DFT results

[HSE] Nb6RhW (Pm-3): density of states within about 0.4 eV of the Fermi level = 0.749 states/eV per atom
[HSE] FeN3Pt3Ti6V2 (C2/m): calculated band gap = 0.0 eV
[r²SCAN] O4SnSr2 (Cmce), sodium dopant on a strontium site, 1-in-8 replacement: net spin moment of the cell = 1 μB, largest spin moment on one atom = 0.354 μB
[rVV10] MoS3SeW (C2/m), 2D form, 3 ML: hole mass (harmonic mean over directions) = 0.828 m_e
[r²SCAN] GeIrPt (F-43m), neutral germanium-on-platinum antisite, 24 atoms/cell: mean outward shift of the defect site's first shell of neighbours = 0.087 Å, largest shift of a host atom = 0.087 Å
[BEEF-vdW] IrNiSr2 (R3m), neutral native strontium interstitial, 28 atoms/cell: density of states within about 0.4 eV of the Fermi level = 1.075 states/eV per atom
[BLYP] AgAuIn2Ni (P3m1): density of states within about 0.4 eV of the Fermi level = 0.481 states/eV per atom
[LDA] Cr2O8SrY (I-4m2), neutral chromium vacancy (site 1 of 2), 36-atom host supercell, chemical potentials taken from the elemental phases (remark: doubtful: it includes the strain energy of another functional's geometry): defect formation energy = 12.5 eV